Calculated properties

DFT (r2SCAN) run on tetragonal HfRh2IrB (P4/mmm, no. 123), 193Ir Mössbauer spectrum finished: quadrupole splitting (Ir) = -2.72 mm/s, field gradient Vzz (Ir) = -17.6 ×10²¹ V/m², field gradient's asymmetry (Ir) = 0.00
DFT (r2SCAN) run on tetragonal Ba2AgAu2 (P4/mbm, no. 127), 197Au Mössbauer spectrum finished: quadrupole splitting (Au) = 1.68 mm/s, field gradient Vzz (Au) = 15.8 ×10²¹ V/m², field gradient's asymmetry (Au) = 0.07
DFT (r2SCAN) run on MgWIr2 (P4/mmm), 193Ir Mössbauer spectrum finished: quadrupole splitting (Ir) = 2.92 mm/s, field gradient Vzz (Ir) = 19.0 ×10²¹ V/m², field gradient's asymmetry (Ir) = 0.00
DFT (r2SCAN) run on rhombohedral V2IrC (R-3m, no. 166), 193Ir Mössbauer spectrum finished: quadrupole splitting (Ir) = -2.03 mm/s, field gradient Vzz (Ir) = -13.2 ×10²¹ V/m², field gradient's asymmetry (Ir) = 0.00
r2SCAN+rVV10 run on monoclinic Nb2IrTe6 (C2/m, no. 12), 193Ir Mössbauer spectrum finished: quadrupole splitting (Ir) = -1.98 mm/s, field gradient Vzz (Ir) = -12.3 ×10²¹ V/m², field gradient's asymmetry (Ir) = 0.49
DFT (r2SCAN) run on rhombohedral CaIr3Sn7 (R-3c, no. 167), 193Ir Mössbauer spectrum finished: quadrupole splitting (Ir) = -1.40 mm/s, field gradient Vzz (Ir) = -8.34 ×10²¹ V/m², field gradient's asymmetry (Ir) = 0.74
DFT (r2SCAN) run on tetragonal PdAgAuSn2 (P4/nmm, no. 129), 197Au Mössbauer spectrum finished: quadrupole splitting (Au) = -1.59 mm/s, field gradient Vzz (Au) = -15.0 ×10²¹ V/m², field gradient's asymmetry (Au) = 0.00
DFT (r2SCAN) run on tetragonal SrAu2InGa (I-4m2, no. 119), 197Au Mössbauer spectrum finished: quadrupole splitting (Au) = -1.09 mm/s, field gradient Vzz (Au) = -10.3 ×10²¹ V/m², field gradient's asymmetry (Au) = 0.09
DFT (r2SCAN) run on orthorhombic LaIrIn (Pnma, no. 62), 193Ir Mössbauer spectrum finished: quadrupole splitting (Ir) = 4.35 mm/s, field gradient Vzz (Ir) = 26.8 ×10²¹ V/m², field gradient's asymmetry (Ir) = 0.56
DFT (r2SCAN) run on orthorhombic YPtAu2 (Cmcm, no. 63), 197Au Mössbauer spectrum finished: quadrupole splitting (Au) = -1.15 mm/s, field gradient Vzz (Au) = -10.1 ×10²¹ V/m², field gradient's asymmetry (Au) = 0.69
DFT (r2SCAN) run on hexagonal La3Ir2PtZn3 (P-62m, no. 189), 193Ir Mössbauer spectrum finished: quadrupole splitting (Ir) = 3.07 mm/s, field gradient Vzz (Ir) = 19.9 ×10²¹ V/m², field gradient's asymmetry (Ir) = 0.00
DFT (r2SCAN) run on orthorhombic SrIrPtAl5 (Imm2, no. 44), 193Ir Mössbauer spectrum finished: quadrupole splitting (Ir) = -0.74 mm/s, field gradient Vzz (Ir) = -4.58 ×10²¹ V/m², field gradient's asymmetry (Ir) = 0.54
DFT (r2SCAN) run on Sc3IrGa5 (Amm2), 193Ir Mössbauer spectrum finished: quadrupole splitting (Ir) = 0.54 mm/s, field gradient Vzz (Ir) = 3.48 ×10²¹ V/m², field gradient's asymmetry (Ir) = 0.05
DFT (r2SCAN) run on tetragonal MgTiIr2 (P4/mmm, no. 123), 193Ir Mössbauer spectrum finished: quadrupole splitting (Ir) = -1.00 mm/s, field gradient Vzz (Ir) = -6.47 ×10²¹ V/m², field gradient's asymmetry (Ir) = 0.00
DFT (r2SCAN) run on Fe5RhIr2 (I4/mmm), 193Ir Mössbauer spectrum finished: quadrupole splitting (Ir) = -0.61 mm/s, field gradient Vzz (Ir) = -3.89 ×10²¹ V/m², field gradient's asymmetry (Ir) = 0.34
DFT (r2SCAN) run on orthorhombic CaIrGa4 (Pmma, no. 51), 193Ir Mössbauer spectrum finished: quadrupole splitting (Ir) = 0.26 mm/s, field gradient Vzz (Ir) = 1.52 ×10²¹ V/m², field gradient's asymmetry (Ir) = 0.85